r2SCAN run on bixbyite Sc2O3, defect pair of Si at the Sc position and N at the O position (remark: N_O–Si_Sc(+6) may not be converged; the host may rearrange around N_O–Si_Sc(+6)) finished: transition level above valence band (+6/+5) = -0.07 eV
r²SCAN+rVV10 with HSE06 band edges run on SbAsO4 (P21/m), Si on As's site (remark: further charges may be stable) finished: transition level above valence band (0/-1) = 0.90 eV, transition level below conduction band (0/-1) = 3.81 eV
HSE06 run on La2MgTiO6 (P2_1/c), Zr at the La position (remark: further charges may be stable) finished: transition level above valence band (+1/0) = 3.96 eV, transition level below conduction band (+1/0) = 0.98 eV
DD-RSH-CAM run on GaAlTe3 (Cc), Te-on-Ga antisite defect (remark: further charges may be stable) finished: transition level above valence band (-1/-2) = 1.40 eV, transition level below conduction band (-1/-2) = 0.20 eV, transition level above valence band (-2/-3) = 1.49 eV, transition level below conduction band (-2/-3) = 0.11 eV
HSE06 run on MgCdSn2As4 (I-4), Sb at the Sn position, Wyckoff 2d, x = 0, y = 0.5, z = 0.75 finished: transition level above valence band (+1/0) = 0.84 eV, transition level below conduction band (+1/0) = 0.00 eV
r2SCAN run on InGaZnO4 (P2/m), defect pair of a Zn-on-Ga antisite defect and N at the O position, long-range-ordered alloy finished: transition level above valence band (-1/-2) = 1.77 eV
r²SCAN+rVV10 with HSE06 band edges run on BaTb2S4 (Pnma), S vacancy, Wyck. 4c, x/a = 0.48, y/b = 0.25, z/c = 0.28 (remark: further charges may be stable; 4f levels left out) finished: transition level above valence band (+2/+1) = 2.45 eV, transition level below conduction band (+2/+1) = 0.13 eV, transition level above valence band (+1/0) = 2.55 eV, transition level below conduction band (+1/0) = 0.03 eV
HSE06 run on Li7NbO6 (R3), interstitial Li (remark: further charges may be stable; The perfect crystal gains by a distortion that a defect or a carrier set off in another calculation, so it is probably unstable at 0 K, and these numbers are for the undistorted form) finished: transition level above valence band (+1/0) = 4.41 eV, transition level below conduction band (+1/0) = 0.96 eV
r²SCAN with HSE06 band edges run on HfZr3O8 (P1), Hf vacancy (remark: further charges may be stable) finished: transition level above valence band (+2/+1) = 0.55 eV, transition level below conduction band (+2/+1) = 4.99 eV, transition level above valence band (+1/0) = 0.96 eV, transition level below conduction band (+1/0) = 4.58 eV, transition level above valence band (0/-1) = 1.54 eV, transition level below conduction band (0/-1) = 4.00 eV
HSE06 run on CsAsSe2 (Pbca), F at the Se position, Wyck. 8c, x/a = 0.14, y/b = 0.03, z/c = 0.42 finished: transition level above valence band (+1/0) = 1.06 eV, transition level below conduction band (+1/0) = 0.94 eV, transition level above valence band (0/-1) = 1.09 eV, transition level below conduction band (0/-1) = 0.91 eV
HSE06 run on 4H-SiC (P63mc), As on Si's site next to S on C's site finished: transition level above valence band (+3/+2) = 1.36 eV, transition level below conduction band (+3/+2) = 1.78 eV, transition level above valence band (+2/+1) = 1.44 eV, transition level below conduction band (+2/+1) = 1.70 eV
r²SCAN with HSE06 band edges run on Sr2O(CN2) (R-3m), Li at the Sr position (remark: further charges may be stable) finished: transition level above valence band (0/-1) = 0.93 eV, transition level below conduction band (0/-1) = 3.99 eV